diamond cubic Si, Zn_Si-V_Si complex, charge -2, spin 1, about C3v symmetry, nucleus: Si with 4 Si at 2.36 to 2.37 Å, 3.98 Å from the atom with the most spin, mean of 6 alike by HSE06 (remark: rough, as it's sensitive to the k-mesh; the isotropic part lacks core polarization) → ²⁹Si isotropic hf coupling (Axx + Ayy + Azz)/3 -11.8 MHz, ²⁹Si anisotropic hyperfine parameter b (with A∥ = a + 2b) -1.90 MHz
beta-Si3N4 (P63/m), Au on Si's site, charge +1, spin 1, about C1 symmetry, nucleus: Si with 4 N at 1.70 to 1.76 Å, 1.76 Å from the atom with the most spin by DD-PBE0 on HSE06 geometries (remark: the isotropic part lacks core polarization) → ²⁹Si isotropic hf coupling (Axx + Ayy + Azz)/3 6.59 MHz, ²⁹Si anisotropic hyperfine parameter b (with A∥ = a + 2b) -0.30 MHz
α-quartz SiO2 (P3221), C_Si defect, charge +1, spin 1/2, about C1 symmetry, nucleus: Si with 4 O at 1.60 to 1.66 Å, 1.66 Å from the atom with the most spin by HSE06 (remark: the isotropic part lacks core polarization) → ²⁹Si isotropic hf coupling (Axx + Ayy + Azz)/3 38.9 MHz, ²⁹Si anisotropic hyperfine parameter b (with A∥ = a + 2b) -0.93 MHz
4H-SiC, Ti_i defect, 4H polytype, charge +2, spin 1, about C3v symmetry, nucleus: Si with 4 C at 1.88 Å, 3.95 Å from the atom with the most spin, mean of 3 alike by PBEsol on HSE06 geometries (remark: the isotropic part lacks core polarization) → ²⁹Si isotropic hf coupling (Axx + Ayy + Azz)/3 2.98 MHz, ²⁹Si anisotropic hyperfine parameter b (with A∥ = a + 2b) 0.16 MHz